Calculated properties

Task: estimate the DFT-r2SCAN result for the C–C complex (C_O–C_Al) in sapphire (alumina) (charge -3, C1 symmetry, atom: one of the defect's two C, with 1 C and 3 Al as neighbours).
Answer: maximum eigenvalue of the atom's 3×3 on-site Hessian block (all other atoms frozen) 89.7 eV/Å², second-largest eigenvalue of the single-atom Hessian (all other atoms frozen) 17.9 eV/Å² and smallest eigenvalue of the on-site force-constant matrix with all other atoms held fixed 12.5 eV/Å²

Task: estimate the RPBE on r2SCAN+rVV10 geometries result for isolated Zn atom on free-standing monolayer 1H-MoS2 containing a tilt grain boundary of misorientation angle 21.8° made of 5- and 7-membered rings with S-S homoelemental bonds (remark: the same calculation in r2SCAN+rVV10 missed its lab check; the saddle is unconfirmed).
Answer: transition-state energy for penetration relative to the free atom 0.90 eV and energy relative to an adatom on the pristine sheet at the transition state for passing through 0.74 eV

Task: estimate the DFT-PBEsol result for Si-doped polar orthorhombic (Pca2_1) ZrO2 with Si on 6.25% of cation sites, the dopants filling adjacent cation planes normal to the polar phase's c axis in turn (zero stress, Zr30Si2O64 supercell, single domain, axis 1 ∥ long axis, axis 3 ∥ P (fluorite reference)) (remark: not checked against measurements).
Answer: elastic stiffness constant C11 279 GPa, elastic stiffness constant C22 357 GPa, elastic stiffness constant C33 334 GPa, elastic stiffness constant C23 120 GPa, elastic stiffness constant C13 82 GPa and elastic stiffness constant C12 119 GPa

Task: estimate the HSE06 on r2SCAN geometries result for an O atom (neighbours Ga at 1.82 Å (which has 3 O), Zn at 2.01 Å (4 O), In at 2.06 Å (6 O); 2.92 Å from the defect) at an O vacancy (charge +1; the missing O was bonded to 1 Ga and 2 Zn; nearest metals Ga at 1.8 Å, Zn at 2.0 Å, Zn at 2.2 Å, Zn at 3.0 Å and Ga at 3.6 Å) in InGaZnO4 (amorphous, low density, 5.24 g/cm³) (remark: a learned potential made the glass; this form is never the stable one in HSE06).
Answer: s-projected atomic spin population (PAW sphere) 0.007 electrons and p component of the local spin magnetization in the PAW sphere 0.092 electrons

Task: estimate the r2SCAN+rVV10//rev-vdW-DF2 result for the reaction Ru(EtCp)(dmpd)* + O* → Ru(dmpd)* + cyclo[C(CH2CH3)(O)CHCHCHCH]* on Ru(10-15) (dmpd: 2,4-dimethylpentadienyl) (remark: the same calculation in rev-vdW-DF2 missed its lab check; the saddle is only one stage's, and another may be higher; a lower path, on which other bonds change too, may exist; the barrier may be far too high, as the path may not begin at the reactant's lowest pose; DFT didn't follow the whole path).
Answer: barrier height from the separately adsorbed reactants 2.92 eV

Q: What does HISS give for O-site vacancy in amorphous quaternary In–Ga–Zn–O, In:Ga:Zn = 1:1:2 (S1 (162-atom structural model)) (remark: a learned potential made the glass; not checked against measurements; corrected for the glass's own relaxation)?
A: The energy separation E_C − E_T for the +2/0 transition between the lowest-energy sites of the two charge states is 0.39 eV.

Task: estimate the transition-state theory on optB88-vdW//r2SCAN+rVV10 (no better than guessing on published processes) result for the initial uptake of RuO4 after the inhibitor butylphosphonic acid (100 Pa; a layer with a one-molecule gap in each cell wherever it stays, which leaves SiOCH with none) on clean Cu(111) vs. SiOCH modelled as methylated a-SiO2 with 2.8 Si-CH3/nm² and 1.4 OH/nm² (precursor pressure of 10 Pa) (remark: r2SCAN+rVV10 missed its lab check on sticking probabilities; first steps on ideal surfaces, not a film's selectivity; one patch of a glass that a learned potential made; the limits are for a further step that takes 1 s or no time; the slab may have a lower form; this approach missed its lab check on selectivity; uptake on Cu(111) is rough; uptake on SiOCH may be too low).
Answer: lower bound on the orders of magnitude by which uptake is faster on Cu(111) than on SiOCH at 350 °C 3.3 and upper bound on log10 of the uptake-rate ratio, Cu(111) to SiOCH, at 350 °C 5.5

Q: What does r2SCAN+rVV10 give for bis(dimethylamino)dimethylsilane adsorbed on bare Co(0001) surface (supercell area of 0.84 nm²) (remark: crowded by its periodic images)?
A: The E_ads of the molecule (negative = bound) is -1.42 eV.

Q: What does RPBE-D3//r2SCAN+rVV10 give for AlMe3 adsorbed on amorphous SiO2 with 4.1 F per nm² (coverage 0.69 per nm², reacted: split into AlC2H6 (on F and O) and CH3 (on Si), 1 Al-C bond opened) (remark: not checked against measurements; one small patch, and a learned potential made the glass; counts from the monomer, though the vapour can be largely dimers; the surface is metastable, as it has a lower form; other products may be lower)?
A: The ΔE_ads, reactive, from the gas phase (exothermic < 0) is -2.11 eV.

Q: What does ωB97M-V//r2SCAN+rVV10 give for OH on mono-Cl-terminated Si(100)-(2×1), both dimer atoms carrying one Cl each (non-dissociative adsorption, θ = 0.85 nm⁻²) (remark: not checked against measurements; at best metastable, as a reacted form is lower in r2SCAN+rVV10; a bond of the surface opens)?
A: The ΔE_ads (negative means binding) is -2.76 eV.

Task: estimate the transition-state theory on rev-vdW-DF2//r2SCAN+rVV10 result for the reaction O-H* + Hf(NMe2)4 → O-Hf(NMe2)3* + HNMe2 (Hf(NMe2)4 = tetrakis(dimethylamido)hafnium) at a full inhibitor layer of (dimethylamino)trimethylsilane (bound by SiMe3(NMe2) + H* → SiC3H9* + C2H7N; 2.5 per nm²) on disordered RuO2 layer on Ru(0001), with 3.8 OH per nm² (a model of ruthenium's native oxide) (1.57 nm² cell, gas at 10 Pa) (remark: not checked against measurements; a surface atom is drawn up, over an unknown barrier; from a constrained structure, not a true saddle; its electronic state is in doubt; one patch of a glass that a learned potential made; the separated products may be too high; the top may be a constrained point on the way into the layer; with estimated vibrations).
Answer: log10 of the net rate per site in s⁻¹ at 150 °C, ignoring competing reactions -14.1, log10 of the net rate per site in s⁻¹ at 250 °C, ignoring competing reactions -12.4 and log10 of the net rate per site in s⁻¹ at 350 °C, ignoring competing reactions -11.3

Task: estimate the DFT-r2SCAN result for the P–B complex (P_N–B_Ga) in gallium nitride (charge 0, atom: Ga with 3 N at 1.93 to 1.94 Å and 1 P at 2.23 Å, 2.2 Å from the defect).
Answer: ground-state partial charge on gallium from Bader analysis 1.43 e and Ga Bader charge variation ΔQ with respect to the perfect lattice -0.18 e